{"compound": "Cd5SeTe4", "space_group": "I-4m2", "system": "P substituting for Te (site 2 of 2), 1 in 12", "method": "PET-MAD-S 1.6 (machine-learned potential)", "substitutional energy [eV]": 1.30}
{"compound": "NbVC", "space_group": "P3m1, no. 156", "system": "Ge_{C} (next to 6 V), 1 out of 12", "method": "r²SCAN+SOC", "substitutional energy [eV]": 3.76}
{"compound": "half-Heusler TiPtGe", "system": "Fe_{Ti}, 1 out of 8", "method": "r2SCAN", "substitutional energy [eV]": 2.81}
{"compound": "Ti₂ZrMoC₄", "space_group": "R3m, no. 160", "system": "Sc_{Zr}, 1 out of 4", "method": "r2SCAN", "substitutional energy [eV]": 0.13}
{"compound": "GaAlP₂", "space_group": "C2, no. 5", "system": "Hg_{Al} (site 2 of 3), 1 out of 9", "method": "PET-OMat-S (machine-learned potential)", "substitutional energy [eV]": 2.16}
{"compound": "beta-zirconium monosilicide", "system": "Mn_{Zr}, 1 out of 12", "method": "r2SCAN", "substitutional energy [eV]": 2.33}
{"compound": "Hf₂ZnC", "space_group": "P6₃/mmc, no. 194", "system": "P_{C}, 1 out of 8", "method": "r2SCAN", "remark": "doubtful", "substitutional energy [eV]": 0.64}
{"compound": "Ba₂PdCuN", "space_group": "P4/mmm, no. 123", "system": "C_{N}, 1 out of 6", "method": "PET-OMAD-S (machine-learned potential)", "substitutional energy [eV]": 2.35}
{"compound": "Cr3Si", "space_group": "Pm-3n", "system": "Ag substituting for Cr, 1 in 24", "method": "r²SCAN+rVV10", "substitutional energy [eV]": 3.50}
{"compound": "ZnSb₂", "space_group": "P4₃2₁2, no. 96", "system": "Al_{Zn}, 1 out of 8", "method": "vdW-DF2", "substitutional energy [eV]": 0.16}
{"compound": "ZrGeSSe₃", "space_group": "Cmc2₁, no. 36", "system": "Sc_{Zr}, 1 out of 6", "method": "r²SCAN+rVV10", "substitutional energy [eV]": 0.48}
{"compound": "CaMgSn₆", "space_group": "P4/mmm, no. 123", "system": "Y_{Ca}, 1 out of 4", "method": "r2SCAN", "substitutional energy [eV]": -0.23}
{"compound": "SC16 gallium(III) arsenide", "space_group": "Pa3̄, no. 205", "system": "N_{As}, 1 out of 16", "method": "PET-OMat-S (machine-learned potential)", "substitutional energy [eV]": 0.99}
{"compound": "211 MAX phase Ti₂AlC", "system": "Cr_{Al}, 1 out of 8", "method": "HSE06", "substitutional energy [eV]": 1.94}
{"compound": "Ti₅Ge₃", "space_group": "P6₃/mcm, no. 193", "system": "Co_{Ge}, 1 out of 12", "method": "r²SCAN+rVV10", "substitutional energy [eV]": 2.06}
{"compound": "Al₆P₂AsSb₃", "space_group": "P3m1, no. 156", "system": "Sn_{Sb} (site 1 of 3), 1 out of 12", "method": "HSE06", "remark": "doubtful: it includes the strain energy of another functional's geometry", "substitutional energy [eV]": 1.27}
{"compound": "Ca₂Ir₃PtSi₄", "space_group": "C222, no. 21", "system": "Fe_{Ir} (4-fold site), 1 out of 9", "method": "LDA", "remark": "doubtful: it includes the strain energy of another functional's geometry", "substitutional energy [eV]": 0.99}
{"compound": "rhombohedral bismuth triselenide", "space_group": "R3̄m, no. 166", "system": "Na_{Bi}, 1 out of 14", "method": "r²SCAN+rVV10", "substitutional energy [eV]": 0.17}
{"compound": "Sc₂ZrGa₂", "space_group": "P4/mbm, no. 127", "system": "Sn_{Ga}, 1 out of 12", "method": "HSE06", "substitutional energy [eV]": -0.04}
{"compound": "Ag₅PO₄Se", "space_group": "P4/nmm, no. 129", "system": "Sn_{P}, 1 out of 4", "method": "r2SCAN", "substitutional energy [eV]": 5.63}
{"compound": "BaSrHfNbO₆", "space_group": "F4̄3m, no. 216", "system": "F_{O}, 1 out of 24", "method": "r2SCAN", "remark": "doubtful", "substitutional energy [eV]": 1.00}
{"compound": "alpha-calcium difluoride", "system": "Ta_{Ca}, 1 out of 8", "method": "PBEsol", "substitutional energy [eV]": 8.88}
{"compound": "B3 aluminium phosphide", "system": "Pd_{Al}, 1 out of 27", "method": "r2SCAN", "remark": "doubtful", "substitutional energy [eV]": 2.72}
{"compound": "Sc3Si2", "space_group": "P4/mbm", "system": "Al substituting for Si, 1 in 12", "method": "r²SCAN+rVV10", "substitutional energy [eV]": 1.19}